We ran vdW-DF2 on the (110) surface plane of CuBi3O6 (P2/m) (6.3 Å thick film) and found that its ionisation energy is 5.3 eV.